crystal & space group & system & theory & remark & result \\
\hline
Al₃Ru₂ & No. 139 & Cl on Al's site near Al on Ru's site & RPBE + defect scattering theory & not checked against measurements & Δρ0,avg/c in the dilute limit 59.7 μΩ cm per at.% \\
Al3Zr & I4/mmm & interstitial C next to a vacancy of Al, vacancy on the 4c Al site, D023 structure & LAK + defect scattering theory & not checked against measurements & Δρ0,avg/c in the dilute limit 21.6 μΩ cm per at.% \\
NiAl & Pm-3m & added Al atom, having taken the site of one Ni, which it pushed off & r2SCAN + defect scattering theory & not checked against measurements; a host atom left its site as it relaxed; may depend on the cell's size & residual resistivity per atomic percent in the dilute limit 11.5 μΩ cm per at.% \\
titanium trialuminide & No. 139 & defect pair of carbon at an interstitial site and the aluminum vacancy, Al(2b) vacancy in the D0₂₂ phase & r2SCAN + defect scattering theory & not checked against measurements; another form has nearly the same energy & Δρ0,avg/c in the dilute limit 13.4 μΩ cm per at.%; a-axis residual resistivity per atomic percent in the dilute limit 9.74 μΩ cm per at.%; c-axis residual resistivity per atomic percent in the dilute limit 20.7 μΩ cm per at.% \\
lithium aluminide & No. 227 & O_Al-derived rearranged defect & r2SCAN + defect scattering theory & not checked against measurements; may not be converged with the cell's size; a host atom left its site as it relaxed; probably only metastable against splitting into two defects & residual resistivity per atomic percent in the dilute limit 163 μΩ cm per at.% \\
AlCu & No. 12 & nitrogen displaced off-center from the copper lattice site, 4i Wyckoff site of Cu, closest atom Al at a distance of 2.38 Å, unit cell with β = 125° & r2SCAN + defect scattering theory & not checked against measurements; another form may be the real one; another form has nearly the same energy & Δρ0,avg/c in the dilute limit 19.9 μΩ cm per at.%; a-axis residual resistivity per atomic percent in the dilute limit 26.9 μΩ cm per at.%; Δρ0,b/c in the dilute limit 15.5 μΩ cm per at.%; c-axis residual resistivity per atomic percent in the dilute limit 17.7 μΩ cm per at.% \\
titanium disilicide & No. 70 & single additional S atom, on the Si sublattice, displacing the host Si, axes ordered a < b < c & r2SCAN + defect scattering theory & not checked against measurements; less reliable, as a host atom has left its site & Δρ0,avg/c in the dilute limit 15.4 μΩ cm per at.%; a-axis residual resistivity per atomic percent in the dilute limit 12.4 μΩ cm per at.%; Δρ0,b/c in the dilute limit 17.8 μΩ cm per at.%; c-axis residual resistivity per atomic percent in the dilute limit 16.0 μΩ cm per at.% \\
tungsten silicide & No. 139 & carbon displaced off-center from the tungsten lattice site & PBEsol + defect scattering theory & not checked against measurements; only the initial slope, as a whole at.% may add far less & Δρ0,avg/c in the dilute limit 145 μΩ cm per at.% \\
ruthenium monoaluminide & No. 221 & N_Al-derived rearranged defect & PBEsol + defect scattering theory & not checked against measurements; a host atom left its site as it relaxed & residual resistivity per atomic percent in the dilute limit 15.6 μΩ cm per at.% \\
Al₃Ni₂ & No. 164 & F at a vacancy of Ni near Ni on Al's site, replacing one 1a Al atom & RPBE + defect scattering theory & not checked against measurements & Δρ0,avg/c in the dilute limit 36.4 μΩ cm per at.% \\